Q: What does PBEsol on HSE06 geometries give for a vacancy–W defect pair (V_Zn–W_In) in IGZO (InGaZnO4) (P2/m) (Ga and Zn ordered in rows, charge 0, spin 1/2, on the In site with 6 O at a mean 2.19 Å, about C1 symmetry, nucleus: In with 6 O at 2.14 to 2.24 Å, 3.34 Å from the atom with the most spin) (remark: sensitive to the k-mesh)?
A: The quadrupole coupling eQVzz/h of ¹¹⁵In is 190 MHz and the net spin on the atom (in its Voronoi cell) is 0.011 electrons.

Q: What does r²SCAN+rVV10 give for (Na, Nb) co-substituted perovskite SrTiO3 (4 Na on Sr sites and 4 Nb on Ti sites per 8 formula units) (one quasi-random cell, stress-free, space group P1, pseudocubic axes a ≤ b ≤ c) (remark: not checked against measurements)?
A: The lattice constant a is 3.867 Å, the lattice constant b is 3.905 Å, the lattice constant c is 3.948 Å and the volume per formula unit is 59.62 Å³.

Q: What does binary-encounter-Bethe (BEB) theory on G0W0 levels//ωB97X-D3(BJ) give for gaseous AsMe2(iPr) (name: isopropyldimethylarsine) (remark: not checked against measurements)?
A: The total electron-impact ionization cross section at 70 eV is 20.0 Å², the total electron-impact ionization cross section at 100 eV is 19.1 Å², the total electron-impact ionization cross section at 200 eV is 14.6 Å², the total electron-impact ionization cross section at 500 eV is 8.37 Å² and the total electron-impact ionization cross section at 1000 eV is 5.02 Å².

Task: estimate the r²SCAN+rVV10 result for the band of the bend of OH bonded to two Hf (the 2nd highest in wavenumber of 4 such; one mode per cell) at the reacting site after the step O-H* + Si(nPr)Cl3 → O-Si(nPr)Cl2* + HCl on hydroxylated monoclinic HfO2(-111), with 2.3 terminal OH and 2.3 bridging OH per nm² (1.3 nm² cell) (remark: not checked against measurements; the product may have lower forms).
Answer: infrared intensity (per cell, field normal to the surface) 0.9 km/mol

Task: estimate the one-shot HSE06 on r²SCAN+rVV10 orbitals and geometries result for a free-standing (101) slab of tetragonal (P42/nmc) ZrO2 with 6 cation layers (indexed on a 3.6 × 3.6 × 5.2 Å cell, 1×2 cell, bare, doped with 2 Al for Zr and 1 O vacancy per 91 Å² cell, dopants in the middle layers) (remark: not checked against measurements; the k-mesh can miss a band edge).
Answer: ionisation energy (face with the higher vacuum level) 8.07 eV, ionisation energy (face with the lower vacuum level) 7.81 eV, electron affinity (face with the higher vacuum level) 2.63 eV, electron affinity (face with the lower vacuum level) 2.36 eV and calculated band gap (counting any surface states) 5.44 eV

Task: estimate the rev-vdW-DF2 result for the reaction HCOOH* → HCO* + OH* on Ir(111) precovered with 3.1 acac per nm² (1.61 nm² cell, acac: acetylacetonate) (remark: this method missed its lab check on clean surfaces' barriers; the layer rearranges into a lower form than its reference; the layer has a lower arrangement that the search missed; counts from the reactant's rearranged layer; the top may be too high, as its layer is in a higher form than the reactant's; the search may have missed a lower arrangement of the layer).
Answer: activation barrier from the adsorbed reactant 0.89 eV

Q: What does r2SCAN give for Be on Si's site next to P on Si's site in 4H-SiC (P63mc) (4H polytype, charge 0, C1 symmetry, atom: the defect's Be, with 4 C as neighbours)?
A: The on-site force constant (stiffest axis, with all other atoms held) is 12.6 eV/Å², the on-site force constant (middle axis, with all other atoms held) is 10.9 eV/Å² and the on-site force constant (softest axis, with all other atoms held) is 5.07 eV/Å².

Q: What does r2SCAN give for a La–B defect pair (La_Hf–B_Si) in hafnium orthosilicate (HfSiO4) (I4_1/amd) (charge 0)?
A: The Bader charge of O (one atom 1.1 Å from the defect's centre) is -0.79 e, the Bader charge of O (mean over 2 atoms 2.4 Å from the defect's centre) is -1.50 e, the Bader charge of O (one atom 2.5 Å from the defect's centre, the lower in value of 2 sorts there) is -1.47 e, the Bader charge of O (one atom 2.5 Å from the defect's centre, the higher in value of 2 sorts there) is -0.82 e, the Bader charge of O (one atom 2.6 Å from the defect's centre) is -1.47 e and the Bader charge of Si (one atom 2.7 Å from the defect's centre) is 3.19 e.

Q: What does HSE06 on r²SCAN+rVV10 geometries give for layered hexagonal phase of Al0.67Sc0.33N with an yttrium cation fraction of 16.7%, constrained to stay flat (clamped to the wurtzite phase's (0001) plane at -1% biaxial strain, one quasi-random Al24Sc16Y8N48 cell) (remark: this method missed its lab check)?
A: The calculated band gap (counting any defect levels) is 2.04 eV.

Q: What does r2SCAN give for an O vacancy with added H near the interface of Al2O3 on GaN(0001) (1.1 Å into the amorphous Al2O3 from interface 1, the Ga face, (0001), of GaN against Al2O3) (remark: one site in one model; one charge is only metastable; includes a wider rearrangement of the stack; its depth differs with its charge; the same calculation in HSE06 missed its lab check)?
A: The transition level above valence band of GaN (+1/-1) is 2.76 eV and the transition level above valence band of GaN (0/-1) is 2.40 eV.

Task: estimate the HSE06 ΔSCF on r²SCAN+rVV10 geometries result for a C atom (in C6H18HfN3; bonded to 3 H and N; one of 6 alike) of the adsorbed product of the step O-H* + Hf(NMe2)4 → O-Hf(NMe2)3* + HNMe2 on AlN(10-10) with one OH on each surface Al atom and one H on each surface N atom (coverage 1.08 per nm²) (remark: not checked against measurements; the surface is metastable, as it has a lower form; the product may have lower forms).
Answer: core-level C 1s binding-energy shift (relative to C bonded to 3 H and N in gaseous Hf(NMe2)4, a mean over 8 such atoms) -1.10 eV

Q: What does r2SCAN give for a P–Mo defect pair (P_Se–Mo_W) in 2H-tungsten diselenide (2H polytype, at the measured lattice, charge -1, Cs symmetry, local vibrational mode: the highest of 4)?
A: The harmonic wavenumber is 388 cm-1.

Q: What does HSE06-D3(BJ)//r²SCAN+rVV10 give for the reaction Hf* + THF(g) → Hf(THF)* at a top Hf atom (originally bonded to 6 F; already out on the surface, 6.3 Å from its lattice site) on HfO2(-111) (monoclinic, fluorinated surface, 18.3 F/nm²) (in a rebuilt form of the surface, 1.31 nm² cell) (remark: not checked against measurements; a state may be metastable; the surface has many rebuilt forms, and lower ones may exist; the surface is metastable, as it has a lower form)?
A: The reaction energy of the ligand's uptake is -1.60 eV.

Task: estimate the r²SCAN+rVV10 + harmonic transition-state theory on rescaled r²SCAN geometries and vibrations result for N diffusing interstitially in elemental silver (Ag) (Fm-3m) (under 1 bar each of NH3 and H2, as if the solution stayed dilute and no compound formed) (remark: the same calculation in r2SCAN missed its lab check on diffusivities).
Answer: log10 of the permeability in atoms/(m s) (100 °C) -35.1, log10 of the permeability in atoms/(m s) (400 °C) -8.7 and log10 of the permeability in atoms/(m s) (800 °C) 3.8

Q: What does PBEsol ΔSCF on r²SCAN+rVV10 geometries give for a C atom (bonded to 3 H and C; 1.9 Å above the adsorbate-free surface's top heavy atom; one of 2 alike) of intact adsorbed SiH3(NiPr2) on adsorbate-free β-Si3N4(0001) (coverage 0.67 per nm²) (remark: not checked against measurements; the surface is metastable, as it has a lower form; at best metastable, as a reacted form is lower)?
A: The core-level C 1s binding-energy shift (relative to C bonded to 3 H and C in gaseous SiH3(NiPr2)) is 0.61 eV.

Q: What does harmonic transition-state theory on RPBE//rev-vdW-DF2 give for the elementary step CH2* → CH* + H* at the Al/Ru-terminated (110) surface of RuAl?
A: The log10 of the forward rate constant in s⁻¹ (200 °C) is 11.5, the log10 of the forward rate constant in s⁻¹ (300 °C) is 11.7, the log10 of the forward rate constant in s⁻¹ (400 °C) is 12.0 and the log10 of the backward rate constant in s⁻¹ (300 °C, per site at unit coverages) is 5.6.

Task: estimate the HSE06 result for a Ge dangling bond (backed by three Ge) near the interface of Al2O3 on Ge(001) (0.6 Å into the Ge from interface 2, the lower (001) face of Ge against Al2O3, total charge -1, reaction: Ge-H + H in a bond of the channel → bare Ge + H2) (remark: one path at one site in one model; the bonds that change differ from those named; not checked against measurements).
Answer: forward barrier 0.65 eV

Q: What does PBEsol on r²SCAN geometries give for solute Bi atoms in molybdenum (Mo) (Im-3m) (remark: the same calculation in r2SCAN missed its lab check on differences between solutes)?
A: The equilibrium activation energy of diffusion by vacancies, from its most stable site is 3.88 eV.

Task: estimate the r2SCAN result for the recoil ejection of F from the surface of α-cristobalite SiO2 (101) face, 4.9 single silanols per square nanometre, after adding 4.9 HF units per square nanometre (kick along the outward normal to the F atom, which has no covalent bonds to the surface and lies 1.97 Å below the highest atom, 1.63 nm² cell at 0 K) (remark: not checked against measurements; it's an ion on the surface but leaves neutral, so this includes moving an electron).
Answer: frozen-atom removal energy (to take neutral F far away with every atom frozen) 6.97 eV

Q: What does ωB97M-V/C-PCM//B3LYP-D4 give for the aqueous cleavage of the Si-O bond of SiF3-OAl(OH)3⁻ (a cluster model of a silicate of Al) by H3PO4 (3 further explicit waters, etchant at 1 mol/L, associative path) (remark: this method missed its lab check; the metal has fewer neighbors than in many solids, so may react far more easily than its film; the metal may hold too few waters; forms with a further bridge, which can be much lower, were left out)?
A: The Gibbs energy barrier at 25 °C (largest rise from the reactants or any minimum reached first) is 45.6 kJ/mol and the log10 of the Eyring rate per bond in s⁻¹ (25 °C, 1 mol/L of etchant) is 4.8.

Q: What does transition-state theory with Eckart tunneling on r²SCAN-D4//ωB97X-D3(BJ) give for the gas-phase insertion MoBr4 + SiF2 → Mo(SiBrF2)Br3 (remark: the same calculation in ωB97M-V missed its lab check on rates; in ωB97M-V at 300 °C it's limited by collisions, so only an upper bound; a lower saddle may exist; overstated, as the saddle lies below the reactants; may be far slower at low pressure)?
A: The log10 of the rate constant in cm³ molecule⁻¹ s⁻¹ (100 °C, high-pressure limit) is -9.5, the log10 of the rate constant in cm³ molecule⁻¹ s⁻¹ (200 °C, high-pressure limit) is -9.5, the log10 of the rate constant in cm³ molecule⁻¹ s⁻¹ (300 °C, high-pressure limit) is -9.4 and the log10 of the rate constant in cm³ molecule⁻¹ s⁻¹ (400 °C, high-pressure limit) is -9.4.

Task: estimate the r2SCAN result for Rh (fcc) sigma-9 (221)[1-10] symmetric tilt boundary containing Zr (substituting for Rh 3.6 Å from the boundary plane, one solute atom per 0.87 nm²) (remark: this method missed its lab check).
Answer: segregation energy from a substitutional site in bulk Rh (negative if bound) -0.30 eV

Task: estimate the PBEsol result for the band of the Ge-B stretch of BH2 bonded to two Ge (the lower in wavenumber of 2 such; one mode per cell) at the reacting site after the step BH3(g) → BH2* + H* (at the two atoms of one dimer (bare Ge and bare Ge)) on bare silicon (001) surface with a 2×1 reconstruction (2.4 nm² cell) (remark: the product may have lower forms).
Answer: harmonic wavenumber 367 cm-1

Task: estimate the r²SCAN+rVV10 result for a C atom (in C6H5CoO; bonded to H, 2 C and Co; one of 5 alike) of the adsorbed product of the step CoCp(CO)2 → Co(C5H5)(CO)* + CO* on pristine copper (100) substrate (coverage 0.99 per nm²) (remark: the product may have lower forms).
Answer: bond length C-H 1.08 Å, shortest bond length C-C 1.42 Å, longest bond length C-C 1.43 Å, bond length C-Co 2.04 Å and height above the adsorbate-free surface's top heavy atom 3.9 Å